Compound; Symmetry; Case; Theory; Result
Ba3Ag3Cd2InGe6; F222; -; DFT-r2SCAN; DOS near E_F (about ±0.4 eV) 0.245 states/eV per atom
Pt7Ni2; P-31m; no spin; DFT-r2SCAN; DOS near E_F (about ±0.4 eV) 1.655 states/eV per atom
monoclinic perovskite bismuth manganese trioxide; C2/c; no spin; AM05; DOS near E_F (about ±0.4 eV) 1.033 states/eV per atom
NbMoSeTe3; P-6m2; -2.25% uniaxial strain along [1-100]; DFT (LDA); DOS near E_F (about ±0.4 eV) 0.555 states/eV per atom
ordered Zr0.2Ti0.8Se2; P-3m1; at 4 GPa; r²SCAN+D3(BJ); DOS near E_F (about ±0.4 eV) 0.296 states/eV per atom
CoPtSe4; C2/m; -; SOGGA11; DOS near E_F (about ±0.4 eV) 0.431 states/eV per atom
W4Ta3ReSn4; Amm2; on the lattice of W4ReMo3Sn4; DFT-PBEsol; DOS near E_F (about ±0.4 eV) 0.544 states/eV per atom
Hf2Zr2S5Te3; Pm; -2.4% uniaxial strain along [001]; rev-vdW-DF2; "DOS near E_F (about ±0.4 eV) 0.194 states/eV per atom; strain energy 4.955 meV per atom; σ_uniaxial (tensile > 0) -2.508 GPa"
Sc8Fe3RuPd4; I4/mmm; at 6 GPa; DFT-r2SCAN; DOS near E_F (about ±0.4 eV) 0.300 states/eV per atom
HfZr5C6; P6/mmm; -; DFT-PBEsol; DOS near E_F (about ±0.4 eV) 0.428 states/eV per atom
VIrGe; P-42m; on the lattice of TaIrGe; DFT-PBEsol; "DOS near E_F (about ±0.4 eV) 0.528 states/eV per atom; Voigt–Reuss–Hill shear modulus 57.36 GPa; E_VRH 147.8 GPa; elastic stiffness constant C11 185.6 GPa; elastic stiffness constant C12 87.14 GPa; elastic stiffness constant C13 82.58 GPa"
V3SnO8; P2; +2.25% biaxial strain in the (100) plane; MGGAC; "DOS near E_F (about ±0.4 eV) 0.301 states/eV per atom; spin polarisation in the vicinity of the Fermi level 99.99 %; highest spin moment of any atom 1.217 μ_B"
NbW2MoTe8; P3m1; -; rVV10; "DOS near E_F (about ±0.4 eV) 0.347 states/eV per atom; Voigt–Reuss–Hill shear modulus 24.97 GPa; E_VRH 61.85 GPa; elastic stiffness constant C11 107.2 GPa; elastic stiffness constant C12 30.84 GPa; elastic stiffness constant C13 15.39 GPa"
NbTeSe; P-3m1; -; vdW-DF-cx; DOS near E_F (about ±0.4 eV) 0.611 states/eV per atom
Ti6Al3C2N; P6_322; -; DFT-PBEsol; DOS near E_F (about ±0.4 eV) 0.401 states/eV per atom
TiVRh; P2/c; -; TM; DOS near E_F (about ±0.4 eV) 1.030 states/eV per atom